At the r²SCAN level, an O atom (bonded to 1 In, 1 Ga and 1 Zn; to 1 In, 2 Ga and 1 Zn without the defect; 3.57 Å from the defect) at an O vacancy (charge +2; the missing O was bonded to 2 In and 1 Ga; nearest metals In at 2.1 Å, In at 2.5 Å, Ga at 2.6 Å, Ga at 3.2 Å and Zn at 3.6 Å) in amorphous InGaZnO4 with a low mass density of 5.53 g cm⁻³ (remark: such values missed their lab check; a learned potential made the glass; includes a lasting rearrangement of the glass) shows a ¹⁷O quadrupolar coupling constant C_Q of -3.57 MHz and a quadrupolar asymmetry of 0.88.